Q: What does BLYP give for B8 barium monoxide (started as P63/mmc)?
A: The energy difference ΔE vs. the rock salt (B1) structure is 47.76 meV atom⁻¹.

Task: estimate the rigid-ion Morse (force field) result for strontia (Pm-3m, no. 221).
Answer: energy difference ΔE vs. the rock salt (B1) structure 138.6 meV atom⁻¹

Task: estimate the MACE-MPA-0 (machine-learned potential) result for titanium mononitride (P63/mmc, no. 194) (started as P63/mmc).
Answer: energy difference ΔE vs. the rock salt (B1) structure 131.5 meV atom⁻¹

Q: What does PBEsol+D3(BJ) give for CsCl-type calcia?
A: The energy difference ΔE vs. the rock salt (B1) structure is 433.1 meV atom⁻¹.

Task: estimate the HSE06 result for CsCl-type strontium telluride (remark: doubtful: it includes the strain energy of another functional's geometry).
Answer: energy difference ΔE vs. the rock salt (B1) structure 257.8 meV atom⁻¹